Calculated properties

When CoSb2-type IrN2 ((100) biaxial strain, ε = -2.25%) is calculated with HSE06, the length of lattice vector a is 4.845 Å, the cell length b is 4.776 Å, the lattice parameter c is 4.748 Å, the ρ is 13.95 g/cm3, the mean nearest-neighbour distance is 1.597 Å and the minimum distance from Ir to its nearest neighbors is 1.993 Å. When AuCuIn2Bi4 (P3m1, trigonal) ((0001) biaxial strain, ε = +1%) is calculated with r2SCAN, the out-of-plane strain ε_⊥ for the (0001) orientation is -1.264 %. When Pb2Hg2S3Te (Amm2) is calculated with HSE06, the formation energy from the elements is -0.26 eV/atom. When BeFe2Si (Fm-3m) is calculated with PBEsol+SOC, the electronic density of states near the Fermi level (within about 0.2 eV) is 0.935 states/eV per atom, the largest atomic spin magnetic moment is 0.556 μ_B and the maximum absolute local orbital moment is 0.027 μ_B.